Within HSE06 on r2SCAN geometries, an O atom (bonded to 1 In and 2 Ga; 3.41 Å from the defect) at an O vacancy holding one H (charge +1; as H on metal; the missing O was bonded to 1 In, 1 Ga and 2 Zn; nearest metals Ga at 1.9 Å, Zn at 2.0 Å, In at 2.1 Å, Zn at 2.6 Å and Ga at 3.5 Å) in amorphous InGaZnO4 quenched at 270 K/ps (remark: such values missed their lab check; a learned potential made the glass) is found to have a quadrupole coupling C_Q of ¹⁷O of 5.39 MHz. B incorporated on the Si sublattice paired with interstitial C in 4H-SiC (4H polytype, charge 0, Cs symmetry, local vibrational mode: the highest of 5, shared by the defect's B and C) was studied in PBEsol at r2SCAN's lattice, where its harmonic wavenumber equals 1351 cm-1. C on N's site next to a vacancy of N in β-Si3N4 [P63/m] (charge +1, spin 1/2, on the N site with 3 Si at a mean 1.74 Å and the N site with 3 Si at a mean 1.74 Å, about C1 symmetry, nucleus: Si with 2 N at 1.74 Å and 1 C at 1.85 Å, 1.85 Å from the atom with the most spin) was studied in hybrid DFT (HSE06) (remark: this charge is never the stable one; the isotropic part lacks core polarization), where its isotropic ²⁹Si hyperfine coupling a equals 34.3 MHz and its axial ²⁹Si hyperfine coupling b (A∥ = a + 2b) equals 1.16 MHz. The recoil ejection of O from the surface of rearranged form of bare monoclinic HfO2(001) (kick 25° from the outward normal at a random open azimuth to the O atom, which has 2 O-Hf bonds to the surface and is outermost, 1.06 nm² cell at 0 K, one trajectory after a recoil of 10.83 eV) was studied in r2SCAN molecular dynamics, where its rise of the O (at 5.72 fs) equals 0.57 Å, its rise of the O (at 11.59 fs) equals 1.04 Å, its rise of the O (at 20.64 fs) equals 1.57 Å, its rise of the O (at 31.98 fs) equals 2.07 Å, its rise of the O (at 45.75 fs) equals 2.54 Å and its rise of the O (at 64.02 fs) equals 3.04 Å. Within hybrid DFT (HSE06), Mn incorporated on the Ga sublattice in hexagonal GaN (charge +2, spin 1, about C3v symmetry, nucleus: Ga with 4 N at 1.94 to 1.96 Å, 5.53 Å from the atom with the most spin, mean of 6 alike) (remark: the isotropic part lacks core polarization) is found to have a principal ⁶⁹Ga hyperfine value (smallest in size) of 0.71 MHz, a principal ⁶⁹Ga hyperfine value (middle in size) of 0.78 MHz and a principal ⁶⁹Ga hyperfine value (largest in size) of 1.17 MHz. Within transition-state theory on rev-vdW-DF2 on r2SCAN+rVV10 geometries, one HF molecule in borophosphosilicate glass (BPSG) with 3 B and 2 P atoms per 14 Si atoms (Si28B6P4O75 cell) (remark: not checked against measurements; the glass is a bond-switching model; may hold only below about 10^1 Pa; for the intact gas, which may also react with the glass; uncertain by an order of magnitude or more; a real film may be far more permeable) is found to have a log10 of the permeability in mol/(m s Pa) (dilute gas, 25 °C, median over 5 cells) of -15.4. The reaction H* + H* → H2(g) (recombinative desorption) at neighbouring atoms of two dimers in one row (Si-H and Si-H) on Si(001)-(2×1):H with one Ge atom at the nearest non-bonded equivalent top-layer site to the reaction site (slab model with a 2.36 nm² lateral cell) was studied in transition-state theory on RPBE//r2SCAN+rVV10 (remark: r2SCAN+rVV10 missed its lab check on barriers), where its log10 of the rate constant of crossing the barrier in s⁻¹ (400 °C) equals -1.5, its log10 of the rate constant of crossing the barrier in s⁻¹ (600 °C) equals 2.1, its log10 of the rate constant of crossing the barrier in s⁻¹ (800 °C) equals 4.3 and its log10 of the rate constant of crossing the barrier in s⁻¹ (1000 °C) equals 5.9. Within r2SCAN+rVV10//rev-vdW-DF2, MoO2I2 surface species on a Mo3Si(110) slab with silicon termination (remark: the same calculation in rev-vdW-DF2 missed its lab check on binding energies) is found to have a harmonic free energy of adsorption at 10 Pa (200 °C) of -2.68 eV, a harmonic free energy of adsorption at 10 Pa (300 °C) of -2.38 eV and a harmonic free energy of adsorption at 10 Pa (400 °C) of -2.07 eV. the Ni-substituted Σ5 (210)[001] STGB (Al site) of CsCl-type NiAl (solute coverage 5.45 atoms/nm²) was studied in LAK + Landauer transport (remark: the same calculation in r2SCAN missed its lab check on pure metals' clean boundaries; may not be converged), where its specific resistance added to the clean boundary's equals 0.284 fΩ m², its specific resistance equals 1.14 fΩ m², its mean electron reflection probability equals 53.5 % and its Landauer conductance per area equals 0.4716 ×10¹⁵ S/m². Within a mean-field microkinetic model on RPBE//rev-vdW-DF2 (worse than guessing on published processes), thermal ALD of RhAl on Al/Rh-terminated RhAl(110) from Rh(C2H4)2Cp, then Al(CH3)2Cl, then H2 (doses: 10 Pa for 2 s then 100 Pa for 10 s then 100 Pa for 10 s, with 5 s purges) (remark: this model missed its lab check; the model has no sink for the precursor's carbon, so any that stays limits growth; no growth of RhAl, with solid C favoured; that may be false, as this functional puts deposition too far uphill; not yet steady) is found to have a net Al growth per cycle (200 °C) of 0.014 atoms/nm² and a net Rh growth per cycle (200 °C) of 0.00 atoms/nm². a single gas-phase pair of neutral He and Re atoms (lowest electronic state found, relative to the separated-atom limit) was studied in scalar-relativistic ωB97M-V (remark: not checked against measurements; lacks spin-orbit coupling, which matters here), where its interaction energy (0.6 Å apart) equals 143.2 eV, its interaction energy (0.7 Å apart) equals 84.63 eV, its interaction energy (0.8 Å apart) equals 51.87 eV, its interaction energy (0.9 Å apart) equals 32.49 eV, its interaction energy (1 Å apart) equals 20.67 eV and its interaction energy (1.1 Å apart) equals 13.23 eV. A lattice vacancy paired with an O interstitial defect in diamond cubic Si [#227] (charge -1, spin 1/2, about C2v symmetry, nucleus: Si with 4 Si at 2.35 to 2.36 Å, 3.94 Å from the atom with the most spin, mean of 4 alike) was studied in DD-PBE0 on HSE06 geometries, where its net spin on the atom (in its Voronoi cell) equals 0.018 electrons. Within r2SCAN+rVV10, a substrate-free alpha-Al2O3 film (R-3c corundum) with (0001) orientation and 7 layers of cations (indices based on a 4.8 × 4.8 × 13.0 Å unit cell, 2×2 in-plane supercell, no adsorbates) (remark: not checked against measurements; the k-mesh can miss a band edge) is found to have an ionisation energy (mean of both faces) of 6.64 eV, an electron affinity (mean of both faces) of 1.25 eV and a theoretical band gap (counting any surface states) of 5.40 eV. the reaction RhH(PF3)* → Rh(PF3)* + H* on Si-terminated MnP-type RhSi(011) (axes b < a < c) was studied in RPBE//rev-vdW-DF2, where its activation barrier from the adsorbed reactant equals 0.69 eV. Within PBE0-D3(BJ)/SMD//B3LYP-D4, the Si–C cleavage reaction Si(OSiH3)3–CH3 + F⁻ + NH4⁺ in water (cluster model of low-k OSG) (direct reaction with 1 M pre-associated etchant without forming an adduct, 3 extra explicit solvent waters) (remark: this method missed its lab check; the change with temperature is unreliable) is found to have a log10 of the Eyring rate per bond in s⁻¹ (80 °C, 1 mol/L of preassociated etchant) of -16.0. the rock-salt TiC Σ17 (410)[001] symmetric tilt grain boundary was studied in DFT (PBEsol) (remark: not checked against measurements), where its grain boundary energy equals 2.646 J/m².